Calculated properties

At the r²SCAN level, rhombohedral Y4AuZn2Al (space group R-3m, No. 166) shows a V_zz at the Au nucleus of 7.96 ×10²¹ V/m², a η of the EFG at Au of 0.00, a magnitude of C_Q(Au) of 105 MHz and a position of the highest-frequency peak in the gold NQR spectrum of 52.6 MHz.
At the r²SCAN level, NiCu2Au (space group I4/mmm) shows a V_zz at the Au nucleus of 5.48 ×10²¹ V/m², a η of the EFG at Au of 0.00, a magnitude of C_Q(Au) of 72.5 MHz and a position of the highest-frequency peak in the gold NQR spectrum of 36.2 MHz.
According to r²SCAN, PtCu5Zn6 (space group Immm) has a V_zz at the Pt nucleus of -4.95 ×10²¹ V/m² and a η of the EFG at Pt of 0.45.
According to r²SCAN, tetragonal YOsPO (space group P4/nmm, No. 129) has a V_zz at the Os nucleus of 23.3 ×10²¹ V/m², a η of the EFG at Os of 0.00, a magnitude of C_Q(Os) of 484 MHz and a position of the highest-frequency peak in the osmium NQR spectrum of 242 MHz.
According to r²SCAN, orthorhombic PtZnSn (space group Pnma, No. 62) has a V_zz at the Pt nucleus of 8.65 ×10²¹ V/m² and a η of the EFG at Pt of 0.37.
At the r²SCAN level, tetragonal Mg2Ir2Ge (space group P4/mbm, No. 127) shows a V_zz at the Ir nucleus of -13.5 ×10²¹ V/m² and a η of the EFG at Ir of 0.04.
At the r²SCAN level, orthorhombic Sc2HfCuAu2Zn3 (space group Amm2, No. 38) shows a V_zz at the Au nucleus of 24.6 ×10²¹ V/m², a η of the EFG at Au of 0.49, a magnitude of C_Q(Au) of 326 MHz and a position of the highest-frequency peak in the gold NQR spectrum of 169 MHz.
According to r²SCAN, monoclinic Au8Ge2Bi (space group C2/m, No. 12) has a V_zz at the Ge nucleus of 4.47 ×10²¹ V/m².
According to r²SCAN, orthorhombic HfZr2Pt (space group Imm2, No. 44) has a V_zz at the Hf nucleus of 13.2 ×10²¹ V/m², a η of the EFG at Hf of 0.60, a magnitude of C_Q(Hf) of 1080 MHz, a position of the highest-frequency peak in the hafnium NQR spectrum of 223 MHz, a V_zz at the Pt nucleus of 18.1 ×10²¹ V/m² and a η of the EFG at Pt of 0.28.
At the r²SCAN level, Bi3AuO7 (space group C2221) shows a V_zz at the Au nucleus of 9.73 ×10²¹ V/m², a η of the EFG at Au of 0.17, a magnitude of C_Q(Au) of 129 MHz and a position of the highest-frequency peak in the gold NQR spectrum of 64.6 MHz.
At the r2SCAN+rVV10 level, monoclinic KCuHgBr4 (space group P21/m, No. 11) shows a V_zz at the Hg nucleus of -32.1 ×10²¹ V/m², a η of the EFG at Hg of 0.31, a magnitude of C_Q(Hg) of 300 MHz and a position of the highest-frequency peak in the mercury NQR spectrum of 152 MHz.
According to r²SCAN, orthorhombic Y3AgAu (space group Cmcm, No. 63) has a V_zz at the Au nucleus of -2.19 ×10²¹ V/m², a η of the EFG at Au of 0.33, a magnitude of C_Q(Au) of 29.0 MHz and a position of the highest-frequency peak in the gold NQR spectrum of 14.7 MHz.
According to r²SCAN, Zr2AuGa (space group P4/mmm) has a V_zz at the Au nucleus of -17.0 ×10²¹ V/m² and a η of the EFG at Au of 0.00.
According to r²SCAN, orthorhombic GdOsB2 (space group Pnma, No. 62) has a V_zz at the Os nucleus of 19.0 ×10²¹ V/m² and a η of the EFG at Os of 0.66.
According to r²SCAN, orthorhombic Ti2PdPt (space group Cmmm, No. 65) has a V_zz at the Pt nucleus of -6.42 ×10²¹ V/m² and a η of the EFG at Pt of 0.50.
At the r²SCAN level, tetragonal Ta5Ir4Au (space group P4/mmm, No. 123) shows a V_zz at the Au nucleus of -22.8 ×10²¹ V/m², a η of the EFG at Au of 0.00, a magnitude of C_Q(Au) of 301 MHz and a position of the highest-frequency peak in the gold NQR spectrum of 151 MHz.
At the r²SCAN level, tetragonal Mg2HfPt9 (space group P4/mmm, No. 123) shows a V_zz at the Hf nucleus of -1.89 ×10²¹ V/m².
At the r²SCAN level, trigonal LaMgAu2Al2 (space group P-3m1, No. 164) shows a V_zz at the Au nucleus of 13.7 ×10²¹ V/m², a η of the EFG at Au of 0.00, a magnitude of C_Q(Au) of 182 MHz and a position of the highest-frequency peak in the gold NQR spectrum of 90.8 MHz.
At the r²SCAN level, monoclinic CuAuSe3S (space group P21/m, No. 11) shows a V_zz at the Au nucleus of 25.7 ×10²¹ V/m² and a η of the EFG at Au of 0.21.
At the r²SCAN level, Nb2Co2Au (space group P4/mbm) shows a V_zz at the Au nucleus of 21.5 ×10²¹ V/m², a η of the EFG at Au of 0.00, a magnitude of C_Q(Au) of 284 MHz and a position of the highest-frequency peak in the gold NQR spectrum of 142 MHz.
At the r²SCAN level, monoclinic NiPd4Pt (space group P2/m, No. 10) shows a V_zz at the Pt nucleus of 1.48 ×10²¹ V/m² and a η of the EFG at Pt of 0.50.
According to r²SCAN, SmGa (space group Cmcm) has a V_zz at the Ga nucleus of 3.06 ×10²¹ V/m², a η of the EFG at Ga of 0.97, a magnitude of C_Q(Ga) of 12.7 MHz and a position of the highest-frequency peak in the gallium NQR spectrum of 7.25 MHz.
At the r²SCAN level, monoclinic Pd2Au2Zn7 (space group C2/m, No. 12) shows a V_zz at the Au nucleus of 13.9 ×10²¹ V/m² and a η of the EFG at Au of 0.78.
According to r²SCAN, orthorhombic CaLaIr2Ga (space group Imm2, No. 44) has a V_zz at the Ir nucleus of -38.2 ×10²¹ V/m², a η of the EFG at Ir of 0.66, a magnitude of C_Q(Ir) of 753 MHz and a position of the highest-frequency peak in the iridium NQR spectrum of 403 MHz.